PbZrO$_{3}$ (No. 221), in the unit cell of PbTiO$_{3}$ / SCAN / hole mass (harmonic mean over directions) 0.393 m_e
WMoS$_{4}$, freestanding sheet, in-plane uniaxial ε = +1.5%, ⊥ shortest lattice translation / Stillinger-Weber (force field) / energy relative to the unstrained cell 2.145 meV/atom / uniaxial stress, positive in tension 1.611 N/m
rutile-type TaO$_{2}$, at p = 3 GPa / rSCAN / density of states within about 0.2 eV of the Fermi level 0.368 states/eV per atom
Al$_{4}$P$_{2}$AsSb (No. 8), -3% uniaxial deformation along [010] / GGA-PBE / lattice constant a 13.52 Å / lattice constant b 3.936 Å / lattice constant c 7.091 Å / density 3.270 g/cm³ / mean distance to the nearest neighbour 2.426 Å / shortest distance from Sb to its first shell of neighbours 2.587 Å